Computed values

crystal & space group & system & theory & remark & result \\
\hline
Br/InP(110) with 12.2 Br atoms nm⁻² adsorbed on the originally clean surface & - & 1.47 nm² surface cell & r2SCAN+rVV10 & a rebuilt layer, which a real surface needn't reach & mean Bader charge before the modification (lifted surface In bonded to 3 Br of the added atoms) 0.87 e; mean Bader charge after the modification (lifted surface In bonded to 3 Br of the added atoms) 1.29 e; mean length of the intact back bonds to P before the modification (lifted surface In bonded to 3 Br of the added atoms) 2.514 Å; mean length of the intact back bonds to P after the modification (lifted surface In bonded to 3 Br of the added atoms) 2.636 Å \\
Mg segregated at the fcc Ir Σ5 (310)[001] symmetric tilt GB & - & with 1.07 solute atoms per square nanometre & RPBE & the same calculation in r2SCAN missed its lab check & segregation energy from its most stable site in bulk Ir (negative if bound) (most stable site) -0.67 eV \\
tetragonal zirconium silicate (ZrSiO$_{4}$) & #141 & O vacancy complexed with O-site F, charge -2, spin 1/2, about Cs symmetry, nucleus: Zr with 7 O at 2.23 to 2.79 Å and 1 Si at 2.52 Å, with the most spin & DD-PBE0 on HSE06 geometries & hardly checked against measurements for such a metal; the orbital term is left out, and may be large; the isotropic part lacks core polarization & axial ⁹¹Zr hyperfine coupling b (A∥ = a + 2b) 16.8 MHz \\
Si(100)-(2×1):Br with one Br on each dimer atom & - & etch step (*Si)2(*SiBr)SiBr + H(g) → (*Si)(*SiBr)SiHBr + *Si• (H• breaking the Si-Si back bond), 1.18 nm² surface cell & HSE06-D3(BJ)//r2SCAN+rVV10 with a CCSD(T) cluster correction & not checked against measurements & adsorption energy before reaction (negative if bound) -0.03 eV; reaction energy (from the separated reactants to the product) -0.71 eV \\
the aqueous cleavage of the Ge-O bond of Ge(GeH3)3-OH (a cluster model of germanium) by OH⁻ & - & 3 further explicit waters, etchant at 1 mol/L, associative path & LC-ωPBE-D3(BJ)/SMD//B3LYP-D4 & this method missed its lab check; the change with temperature is unreliable; rough, as its top isn't a saddle & log10 of the Eyring rate per bond in s⁻¹ (80 °C, 1 mol/L of etchant) 5.3 \\
W monomer on Cu(111) with a quarter of the first-layer atoms replaced by Ti & - & - & r2SCAN+rVV10 & not checked against measurements; the adatom is metastable, as it's lower once it enters or rearranges the surface; the added element's arrangement is assumed & hopping diffusion barrier in the easiest direction 0.086 eV \\
Nd-substituted polar orthorhombic HfO$_{2}$ with Nd on 6.25% of cation sites and 1.56% of the O sites vacant to compensate it & - & uniform switching through the tetragonal structure, (001) film, ε$_{biax}$ = -2%, one quasirandom Hf$_{30}$Nd$_{2}$O$_{63}$ cell & r2SCAN+rVV10 & the tetragonal structure is distorted & mean travel of the anions relative to the cations 0.554 Å; effective charge of an anion over its travel -2.02 e \\
one-layer MoS$_{2}$ & - & etch step O3(g) → O (on 1 S) + O2 (near the surface, with no covalent bond to it) (O3 breaking its O-O bond), 1.40 nm² surface cell & r2SCAN+rVV10 & - & zero-point correction to the activation barrier (from the adsorbed state) -0.04 eV; zero-point correction to the transition-state energy (relative to the separated reactants) -0.01 eV; zero-point correction to the adsorption energy before reaction 0.04 eV \\
polar orthorhombic hafnium oxide & #29 & Hf-site Zr complexed with O-site N, charge +1, at a 3-fold site of O, C1 symmetry, atom: the defect's N, with 1 O, 3 Hf and 1 Zr as neighbours & r²SCAN & the structure may be metastable in r2SCAN & single-atom (Einstein) wavenumber (stiffest axis, with all other atoms held) 683 cm-1; single-atom (Einstein) wavenumber (middle axis, with all other atoms held) 553 cm-1; single-atom (Einstein) wavenumber (softest axis, with all other atoms held) 431 cm-1 \\
α-cristobalite SiO2(101) with 2.4 OSiMe3 and 2.4 OH per nm² & - & reaction O-H* + AlMe3 → O-AlMe2* + CH4 (first ligand exchange), 1.63 nm² cell & HSE06-D3(BJ)//r2SCAN+rVV10 with a CCSD(T) cluster correction & r2SCAN+rVV10 missed its lab check on barriers & activation barrier (from the adsorbed state) 0.67 eV; transition-state energy (relative to the separated reactants) -0.32 eV; reverse barrier (from the adsorbed products) 1.72 eV \\
orthorhombic titanium disilicide (TiSi$_{2}$) & #63 & Ti-site Mo & optB86b-vdW on r2SCAN geometries & not checked against measurements & solution energy (against bulk Mo and bulk Ti) 1.31 eV \\
TiO$_{2}$ with an amorphous structure & - & reaction Ti-O + CH3OH → Ti-OCH3 + H-O of one molecule with one Ti-O bond, for one 1.93 Å Ti–O bond selected for low product energy, attacked Ti coordinated by 5 O, leaving O by 2 Ti, Ti–O–Ti angle 155° & r2SCAN+rVV10 & this method missed its lab check on reaction energies; a learned potential made the glass; other bonds change too; the search is unsure in glasses with a metal; the attacked bond doesn't fully break; includes a lasting rearrangement of the glass & reaction energy (from the free gas and the empty glass, negative if favourable) -0.25 eV \\
P vacancy near the Al$_{2}$O$_{3}$/In-terminated InP(001) interface & - & 1.9 Å into the InP from interface 2, the lower cation-terminated (001) face of InP against Al2O3, at a site bonded to 4 In & HSE06 & one site in one model; a metastable level; the defect moves or rebonds away from this site; includes a wider rearrangement of the stack; this method missed its lab check & transition level above valence band of amorphous Al2O3 (+2/+1) 2.26 eV; transition level below conduction band of amorphous Al2O3 (+2/+1) 3.18 eV \\
glassy In$_{2}$O$_{3}$ & - & In atom (bonded to 5 O; 3.36 Å from the defect) at an O vacancy holding one H (charge +1; as H on metal; the missing O was bonded to 4 In; nearest metals In at 2.3 Å, In at 2.4 Å, In at 2.5 Å, In at 2.6 Å and In at 3.5 Å) & r²SCAN & such values missed their lab check, which had only other elements; a learned potential made the glass & quadrupole coupling C_Q of ¹¹⁵In -266 MHz; field-gradient asymmetry η 0.58 \\
(Bi, Na) co-doped SrTiO$_{3}$ perovskite (1 Bi and 1 Na on Sr sites per 8 f.u.) & - & lowest-energy config. found, stress = 0, SG P1, pseudocubic a ≤ b ≤ c, single domain, 0 K, const. strain & GGA-PBEsol & the same calculation in r2SCAN+rVV10 missed its lab check; a very soft mode makes the permittivity uncertain along one axis; functionals disagree over twofold along one direction; functionals give different space groups; the cell is polar, so this may be a frozen ferroelectric's response; omits the quantum motion that keeps real SrTiO3 non-polar & mean static permittivity 116; static permittivity along a 127; static permittivity along b 159; static permittivity along c 63.5 \\
anatase TiO2 with 4 V for Ti and 1 Ti vacancy in 12 formula units & - & lowest arrangement found, stress-free, space group P1, the ideal anatase cell's axes a ≤ b, single domain at 0 K and fixed strain & r2SCAN+rVV10 with PBEsol's Born charges and ε∞ & this method missed its lab check; the cell is polar, so this may be a frozen ferroelectric's response & lowest principal static permittivity 23.8; middle principal static permittivity 45.5; highest principal static permittivity 70.9 \\